{"compound": "a-Co-P (10 at.% P, balance Co)", "method": "r2SCAN", "remark": "a learned potential made the glass; the density missed its lab check", "elastic modulus (E) [GPa]": 141.678}
{"compound": "Ti₂Ni₃Zn", "space_group": "P3̄m1", "method": "r2SCAN", "elastic modulus (E) [GPa]": 159, "universal anisotropy index A^U": 1.1}
{"compound": "CuV6O15", "space_group": "P1", "method": "r²SCAN+U", "elastic modulus (E) [GPa]": 119, "universal anisotropy index A^U": 0.70}
{"compound": "Sr₃RuO₆", "space_group": "P2₁/c", "method": "r2SCAN", "elastic modulus (E) [GPa]": 118}
{"compound": "a-Zr₀.₇₁Mo₀.₁₉Si₀.₁", "method": "r2SCAN", "remark": "a learned potential made the glass", "elastic modulus (E) [GPa]": 76.277}
{"compound": "a-Fe₀.₇₇Zr₀.₁₁B₀.₁₂", "method": "r2SCAN", "remark": "a learned potential made the glass; the density missed its lab check", "elastic modulus (E) [GPa]": 126.824, "mean coordination by solid-angle shells": 12.170, "mean bond length by solid-angle shells [Å]": 2.592}
{"compound": "a-Fe₀.₅₂Co₀.₂₈B₀.₂", "method": "r2SCAN", "remark": "a learned potential made the glass", "elastic modulus (E) [GPa]": 154.482}
{"compound": "a-Ti₀.₅₈Nb₀.₂₅Si₀.₁₇", "method": "r2SCAN", "remark": "a learned potential made the glass", "elastic modulus (E) [GPa]": 105.940}
{"compound": "amorphous Fe55B25Al20", "method": "r2SCAN", "remark": "a learned potential made the glass", "elastic modulus (E) [GPa]": 161.848}
{"compound": "a-W₀.₇₁Ni₀.₂₂Pt₀.₀₇", "method": "r2SCAN", "remark": "a learned potential made the glass", "elastic modulus (E) [GPa]": 171.100}
{"compound": "amorphous Fe77B17Si6", "method": "r2SCAN", "remark": "a learned potential made the glass", "elastic modulus (E) [GPa]": 151.655}
{"compound": "amorphous Fe71Ta17B12", "method": "r2SCAN", "remark": "a learned potential made the glass; the density missed its lab check", "elastic modulus (E) [GPa]": 148.817, "mean coordination by solid-angle shells": 12.365, "mean bond length by solid-angle shells [Å]": 2.591}